Computed values

ωB97M-V//ωB97X-D3(BJ) gives the gas-phase dissociation AlMe3(NH3)⁺ → AlMe3⁺ + NH3 (remark: not checked against measurements) a dissociation energy D_0 of 1.86 eV.
ωB97M-V//ωB97X-D3(BJ) predicts that the gas-phase fragmentation [SiH3O]⁺ (rearranged structure) → [SiH3]⁺ + O (parent molecule: siloxy radical) (remark: not checked against measurements) has a dissociation energy D_0 of 6.50 eV.
ωB97M-V//ωB97X-D3(BJ) gives the gas-phase dissociation IrCp(PF3)⁺ → IrCp + PF3⁺ (remark: not checked against measurements) a dissociation energy D_0 of 7.28 eV.
ωB97M-V//ωB97X-D3(BJ) gives the gas-phase dissociation SiCpMe2⁺ → SiMe2 + Cp⁺ (remark: not checked against measurements) a dissociation energy D_0 of 4.82 eV.
ωB97M-V//ωB97X-D3(BJ) gives the gas-phase dissociation FeI2(CO)⁺ (rearranged) → FeI2⁺ + CO (remark: not checked against measurements; spin-contaminated; a ground state's spin is unsure) a dissociation energy D_0 of 1.11 eV.
ωB97M-V//ωB97X-D3(BJ) predicts that the gas-phase dissociation HfCl3(SMe)⁻ → HfCl3⁻ + SMe (remark: not checked against measurements) has a dissociation energy D_0 of 3.57 eV.
ωB97M-V//ωB97X-D3(BJ) gives the gas-phase dissociation Ru(EtCp)Me(CO)2⁻ → Ru(EtCp)(CO)2 + CH3⁻ (remark: not checked against measurements) a dissociation energy D_0 of 2.34 eV.
ωB97M-V//ωB97X-D3(BJ) gives the fragmentation of gaseous SeOF2⁺ to SeF2⁺ and a neutral O atom (remark: not checked against measurements) a dissociation energy D_0 of 2.44 eV.
ωB97M-V//ωB97X-D3(BJ) gives the fragmentation of gaseous SiHF2Cl⁺ to SiHFCl⁺ and a neutral F atom (remark: not checked against measurements) a dissociation energy D_0 of 2.61 eV.
ωB97M-V//ωB97X-D3(BJ) predicts that the gas-phase dissociation MoCl2I⁺ → MoClI⁺ + Cl (remark: not checked against measurements) has a dissociation energy D_0 of 3.53 eV.
ωB97M-V//ωB97X-D3(BJ) gives the gas-phase dissociation IrH⁺ → Ir + H⁺ (remark: not checked against measurements; includes a large, rough spin-orbit shift) a dissociation energy D_0 of 7.67 eV.
ωB97M-V//ωB97X-D3(BJ) gives the gas-phase dissociation Si(vinyl)Cl3⁻ → Si(vinyl)Cl2 + Cl⁻ (remark: not checked against measurements) a dissociation energy D_0 of 1.55 eV.
ωB97M-V//ωB97X-D3(BJ) predicts that the gas-phase dissociation WO2(NMe2)⁻ → WO(NMe2) + O⁻ (remark: not checked against measurements) has a dissociation energy D_0 of 7.77 eV.
ωB97M-V//ωB97X-D3(BJ) predicts that the gas-phase dissociation GeMe2(vinyl)⁻ → GeMe(vinyl)⁻ + CH3 (remark: not checked against measurements) has a dissociation energy D_0 of 2.60 eV.
ωB97M-V//ωB97X-D3(BJ) predicts that the reaction SbH2(SiH3)⁺(g) → SbH2(g) + SiH3⁺(g) (remark: not checked against measurements) has a dissociation energy D_0 of 1.90 eV.
ωB97M-V//ωB97X-D3(BJ) predicts that the gas-phase reaction MgF2⁻ → MgF + F⁻ (remark: not checked against measurements) has a dissociation energy D_0 of 3.26 eV.
ωB97M-V//ωB97X-D3(BJ) gives the fragmentation of gaseous TaFCl3⁺ to TaFCl2⁺ and a neutral Cl atom (remark: not checked against measurements) a dissociation energy D_0 of 4.74 eV.
ωB97M-V//ωB97X-D3(BJ) predicts that the gas-phase dissociation IrCl(OH)⁻ → Ir(OH)⁻ + Cl (remark: not checked against measurements; a ground state's spin is unsure) has a dissociation energy D_0 of 5.32 eV.
ωB97M-V//ωB97X-D3(BJ) predicts that the gas-phase dissociation RhCp(NMe3)⁺ → Rh(NMe3) + Cp⁺ (remark: not checked against measurements) has a dissociation energy D_0 of 6.17 eV.
ωB97M-V//ωB97X-D3(BJ) gives the gas-phase dissociation Rh(Me-amd)(CO)⁻ → Rh(Me-amd)⁻ + CO (Me-amd: N,N'-dimethylacetamidinato) (remark: not checked against measurements; a ground state's spin is unsure) a dissociation energy D_0 of 2.93 eV.
ωB97M-V//ωB97X-D3(BJ) gives the gas-phase dissociation MoO2Cl2(SMe2)⁺ (rearranged) → MoOCl2(SMe2) + O⁺ (remark: not checked against measurements; a ground state's spin is unsure) a dissociation energy D_0 of 10.69 eV.
ωB97M-V//ωB97X-D3(BJ) gives the gas-phase dissociation BF3(NH3)⁺ (in loosely held pieces) → BF3⁺ + NH3 (remark: not checked against measurements; unsure, as CCSD(T) disagrees) a dissociation energy D_0 of 5.41 eV.
ωB97M-V//ωB97X-D3(BJ) predicts that HfF⁺ → Hf⁺ + F in the gas phase (remark: not checked against measurements; includes a large, rough spin-orbit shift; spin-contaminated; an atom's spin-orbit lowering may be too small) has a dissociation energy D_0 of 6.17 eV.
ωB97M-V//ωB97X-D3(BJ) predicts that the gas-phase dissociation SeCl(OEt)⁺ → SeCl⁺ + OEt (remark: not checked against measurements; a structure keeps a stray imaginary mode) has a dissociation energy D_0 of 3.02 eV.